DFT results

HSE06 predicts that tetragonal NbCu2 (101) (space group I4/mmm) (10.5 Å film) has a density of states within about 0.2 eV of the Fermi level of 0.467 states/eV per atom.